Crystal  System  Method  Remark  r‡(Si–H) for the reacting atoms [Å]  r‡(Si–W) for the reacting atoms [Å]  r‡(H–W) for the reacting atoms [Å]
bare W(110)  reaction SiH3(NiPr2) → SiH2(NiPr2)* + H* (SiH3(NiPr2) = (diisopropylamino)silane) at a full inhibitor layer of (dimethylamino)trimethylsilane (bound by SiMe3(NMe2) → SiC5H14N* + ½ H2; 2.0 per nm²), 1.48 nm² cell  r2SCAN+rVV10  an unconfirmed saddle; the inhibitors move aside, over an unknown barrier  2.15  2.42  2.23